Simulation summary

r2SCAN meta-GGA gives InSb (F-43m) with Y on 3.12% of the In sites (4.5×10²⁰ cm⁻³) (periodic array of neutral dopants, at the undoped r2SCAN+rVV10 lattice, no spin-orbit coupling) (remark: not checked against measurements) a calculated E$_g$ (undoped host) of 0.106 eV and a calculated gap between occupied and unoccupied bands of the doped supercell at the sampled k-points of 0.250 eV.
TASK on r2SCAN geometries gives InGaZnO4 (R3m) with Ta on 11.1% of the Ga sites (1.4×10²¹ cm⁻³) (crystal with Ga and Zn in separate layers, periodic array of neutral dopants, at the undoped r2SCAN lattice, site symmetry m, no spin-orbit coupling) (remark: not checked against measurements) a calculated E$_g$ (undoped host) of 2.671 eV.
r2SCAN meta-GGA gives P-site-doped InP (F-43m) with 6.1×10²⁰ Sn atoms per cm³ (3.12% of that sublattice) (ordered doping with neutral centers, lattice parameters constrained to undoped r2SCAN+rVV10 values, excluding spin-orbit coupling) (remark: not checked against measurements) a calculated E$_g$ (undoped host) of 1.076 eV.
HSE06 on r2SCAN geometries predicts that AlSb (space group F-43m) doped with Ge to 1.1×10²¹ cm⁻³ (6.25% substitution of Al) (ordered doping with neutral centers, lattice parameters constrained to undoped r2SCAN+rVV10 values, excluding spin-orbit coupling) (remark: not checked against measurements) has a calculated E$_g$ (undoped host) of 1.738 eV.
HSE06 on r2SCAN geometries gives Re-doped In$_2$O$_3$ (Ia-3, 9.5×10²⁰ cm⁻³, 3.12% of In sites substituted) (neutral dopant in a periodic supercell, site coordinated by 6 O, undoped r2SCAN lattice parameters, site symmetry -3, without SOC) (remark: not checked against measurements) a calculated E$_g$ (undoped host) of 2.587 eV.
LAK on r2SCAN geometries predicts that Zn-substituted GaAlAs$_2$ (P-4m2, 12.5% of the Al sublattice, dopant concentration 1.4×10²¹ cm⁻³) (periodically doped ordered alloy, neutral impurities, r2SCAN cell parameters from before doping, excluding SOC) (remark: not checked against measurements) has a calculated E$_g$ (undoped host) of 1.808 eV.
LAK on r2SCAN+rVV10 geometries predicts that 2H-MoSe$_2$ (P63/mmc) with a substitutional C_Se density of 6.7×10²⁰ cm⁻³ (2.08% of the Se sublattice) (layered bulk, neutral dopants in a periodic supercell, undoped r2SCAN+rVV10 lattice parameters, without SOC) (remark: not checked against measurements) has a calculated E$_g$ (undoped host) of 1.063 eV.
TASK on r2SCAN geometries gives MgZnO$_2$:Nb (space group Pmc2₁) with Nb substituting 6.25% of Mg, [Nb_Mg] = 1.3×10²¹ cm⁻³ (periodically doped ordered alloy, neutral impurities, r2SCAN cell parameters from before doping, excluding SOC) (remark: not checked against measurements) a calculated E$_g$ (undoped host) of 3.779 eV.